First-principles data

Q: What does r2SCAN give for an O atom (bonded to 1 In, 1 Ga and 1 Zn; 3.90 Å from the defect) at interstitial H (charge -1; as H on metal; nearest metals In at 1.8 Å, Ga at 2.1 Å, Ga at 2.6 Å, Ga at 2.8 Å and Ga at 2.8 Å) in InGaZnO4 quenched into the amorphous state at 3 K ps⁻¹ (remark: not checked against measurements; a learned potential made the glass; usually not the lowest form at this charge; includes a lasting rearrangement of the glass; without the cell's charged background, about 0.2 eV higher per unit of positive charge; with the core hole its sign may differ)?
A: The initial-state O 1s binding-energy shift (relative to its element's mean in the defect-free film) is -0.39 eV and the initial-state O 1s binding-energy shift (relative to the same atom without the defect) is -0.12 eV.

Q: What does r2SCAN give for an O atom (bonded to 3 In and 1 Ga; 3.37 Å from the defect) at interstitial H (charge -1; as a hydroxyl; nearest metals Zn at 2.6 Å, In at 2.8 Å, In at 2.9 Å, In at 3.1 Å and In at 3.1 Å) in amorphous mixed oxide of indium, gallium and zinc in the atomic proportions 5:1:3 (remark: not checked against measurements; a learned potential made the glass; metals trap two of the electrons, and in HSE06 such forms are almost never as stable as charge +1; includes a lasting rearrangement of the glass; without the cell's charged background, about 0.2 eV higher per unit of positive charge; with the core hole its sign may differ)?
A: The initial-state O 1s binding-energy shift (relative to its element's mean in the defect-free film) is -0.23 eV and the initial-state O 1s binding-energy shift (relative to the same atom without the defect) is -0.25 eV.

Q: What does r2SCAN give for an O atom (bonded to 2 In, 1 Ga and 1 Zn; 3.05 Å from the defect) at interstitial H (charge +1; as a hydroxyl; nearest metals Ga at 2.4 Å, Zn at 2.7 Å, In at 2.7 Å, Ga at 2.8 Å and In at 3.0 Å) in amorphous mixed oxide of indium, gallium and zinc in the atomic proportions 1:2:1 (remark: not checked against measurements; a learned potential made the glass; without the cell's charged background, about 0.2 eV higher per unit of positive charge; with the core hole its sign may differ)?
A: The initial-state O 1s binding-energy shift (relative to its element's mean in the defect-free film) is 0.06 eV and the initial-state O 1s binding-energy shift (relative to the same atom without the defect) is 0.32 eV.

Task: estimate the r2SCAN result for an O atom (bonded to 2 In, 1 Ga and 1 Zn; 2.57 Å from the defect) at interstitial H (charge -1; as H on metal; nearest metals In at 1.8 Å, Zn at 2.0 Å, In at 2.8 Å, Ga at 2.9 Å and Zn at 3.2 Å) in amorphous mixed oxide of indium, gallium and zinc in the atomic proportions 1:3:2 (remark: not checked against measurements; a learned potential made the glass; usually not the lowest form at this charge; without the cell's charged background, about 0.2 eV higher per unit of positive charge; with the core hole its sign may differ).
Answer: initial-state O 1s binding-energy shift (relative to its element's mean in the defect-free film) -0.22 eV and initial-state O 1s binding-energy shift (relative to the same atom without the defect) -0.01 eV

Task: estimate the r2SCAN result for an O atom (bonded to 1 Ga and 2 Zn; 3.03 Å from the defect) at an O vacancy holding one H (charge +1; as H on metal; the missing O was bonded to 1 Ga and 3 Zn; nearest metals Zn at 1.7 Å, Zn at 1.9 Å, Zn at 2.2 Å, Ga at 2.9 Å and Zn at 2.9 Å) in amorphous mixed oxide of indium, gallium and zinc in the atomic proportions 1:3:6 (remark: not checked against measurements; a learned potential made the glass; without the cell's charged background, about 0.2 eV higher per unit of positive charge; with the core hole its sign may differ).
Answer: initial-state O 1s binding-energy shift (relative to its element's mean in the defect-free film) -0.16 eV and initial-state O 1s binding-energy shift (relative to the same atom without the defect) 0.16 eV

Q: What does r2SCAN give for an O atom (bonded to 1 Ga and 2 Zn; 3.12 Å from the defect) at an O vacancy (charge 0; the missing O was bonded to 2 In, 1 Ga and 1 Zn; nearest metals In at 1.9 Å, In at 2.2 Å, Ga at 2.4 Å, Zn at 3.0 Å and Zn at 3.4 Å) in amorphous mixed oxide of indium, gallium and zinc in the atomic proportions 2:1:3 (remark: not checked against measurements; a learned potential made the glass; includes a lasting rearrangement of the glass; with the core hole its sign may differ)?
A: The initial-state O 1s binding-energy shift (relative to its element's mean in the defect-free film) is 0.10 eV and the initial-state O 1s binding-energy shift (relative to the same atom without the defect) is -0.08 eV.

Task: estimate the r2SCAN result for an O atom (bonded to 2 In, 1 Ga and 1 Zn; 3.52 Å from the defect) at interstitial H (charge -1; as a hydroxyl; nearest metals In at 2.6 Å, In at 2.6 Å, In at 2.7 Å, Ga at 2.8 Å and In at 2.8 Å) in amorphous In-Ga-Zn oxide (In:Ga:Zn = 2:2:1) (remark: not checked against measurements; a learned potential made the glass; it may ionize in a larger cell; metals trap two of the electrons, and in HSE06 such forms are almost never as stable as charge +1; without the cell's charged background, about 0.2 eV higher per unit of positive charge; with the core hole its sign may differ).
Answer: initial-state O 1s binding-energy shift (relative to its element's mean in the defect-free film) 0.22 eV and initial-state O 1s binding-energy shift (relative to the same atom without the defect) 0.08 eV

Task: estimate the r2SCAN result for an O atom (bonded to 3 In; 3.75 Å from the defect) at interstitial H (charge -1; as H on metal; nearest metals In at 1.9 Å, In at 2.0 Å, In at 2.8 Å, In at 2.8 Å and In at 3.1 Å) in amorphous In2O3 (a-In2O3) (remark: not checked against measurements; a learned potential made the glass; usually not the lowest form at this charge; includes a lasting rearrangement of the glass; without the cell's charged background, about 0.2 eV higher per unit of positive charge; with the core hole its sign may differ).
Answer: initial-state O 1s binding-energy shift (relative to its element's mean in the defect-free film) -0.17 eV and initial-state O 1s binding-energy shift (relative to the same atom without the defect) -0.11 eV

Q: What does r2SCAN give for an O atom (bonded to 3 Ga; 3.91 Å from the defect) at interstitial H (charge +1; as a hydroxyl; nearest metals Ga at 2.4 Å, Zn at 2.4 Å, Ga at 2.6 Å, Ga at 3.1 Å and Ga at 3.2 Å) in amorphous ternary oxide containing gallium and zinc in a mole ratio of 5 to 1 (remark: not checked against measurements; a learned potential made the glass; without the cell's charged background, about 0.2 eV higher per unit of positive charge; with the core hole its sign may differ)?
A: The initial-state O 1s binding-energy shift (relative to its element's mean in the defect-free film) is 0.70 eV and the initial-state O 1s binding-energy shift (relative to the same atom without the defect) is 0.28 eV.

Task: estimate the r2SCAN result for an O atom (bonded to 3 In and 1 Zn; 3.81 Å from the defect) at interstitial H (charge -1; as a hydroxyl; nearest metals In at 2.4 Å, In at 2.5 Å, In at 2.6 Å, In at 2.9 Å and In at 3.1 Å) in amorphous In-Ga-Zn oxide (In:Ga:Zn = 10:1:1) (remark: not checked against measurements; a learned potential made the glass; it may ionize in a larger cell; metals trap two of the electrons, and in HSE06 such forms are almost never as stable as charge +1; without the cell's charged background, about 0.2 eV higher per unit of positive charge; with the core hole its sign may differ).
Answer: initial-state O 1s binding-energy shift (relative to its element's mean in the defect-free film) 0.20 eV and initial-state O 1s binding-energy shift (relative to the same atom without the defect) -0.11 eV

Q: What does r2SCAN give for an O atom (bonded to 2 In and 2 Zn; 2.69 Å from the defect) at interstitial H (charge +1; as a hydroxyl; nearest metals Zn at 2.5 Å, Zn at 2.5 Å, In at 2.8 Å, In at 2.9 Å and In at 3.1 Å) in amorphous ternary oxide containing indium and zinc in a mole ratio of 1 to 1 (remark: not checked against measurements; a learned potential made the glass; without the cell's charged background, about 0.2 eV higher per unit of positive charge; with the core hole its sign may differ)?
A: The initial-state O 1s binding-energy shift (relative to its element's mean in the defect-free film) is 0.50 eV and the initial-state O 1s binding-energy shift (relative to the same atom without the defect) is 0.01 eV.

Task: estimate the r2SCAN result for an O atom (bonded to 1 In and 2 Ga; 3.75 Å from the defect) at an O vacancy holding one H (charge +1; as H on metal; the missing O was bonded to 2 In and 1 Zn; nearest metals In at 1.8 Å, Zn at 1.9 Å, In at 2.1 Å, In at 3.3 Å and Zn at 3.4 Å) in amorphous mixed oxide of indium, gallium and zinc in the atomic proportions 3:1:1 (remark: not checked against measurements; a learned potential made the glass; includes a lasting rearrangement of the glass; without the cell's charged background, about 0.2 eV higher per unit of positive charge; with the core hole its sign may differ).
Answer: initial-state O 1s binding-energy shift (relative to its element's mean in the defect-free film) -0.36 eV and initial-state O 1s binding-energy shift (relative to the same atom without the defect) -0.09 eV